DFT results

Q: What does r²SCAN give for a periodically ordered alloy containing 1 Al_Ga per 2 Ga lattice sites in gallium(III) nitride (P63mc, No. 186) (wurtzite, charge-neutral GaAlN2 supercell, space group P3m1, Al occupying entire (0001) planes, uniaxial tension along [0001], other stress components relaxed)?
A: The Ga-N bond length (most elongated bond of this type) under a tensile strain of 12.5% is 2.201 angstrom, the Ga-N bond length (most elongated bond of this type) under a tensile strain of 15% is 2.306 angstrom, the Ga-N bond length (most elongated bond of this type) under a tensile strain of 16.2% is 2.364 angstrom and the Ga-N bond length (most elongated bond of this type) under a tensile strain of 17.5% is 2.452 angstrom.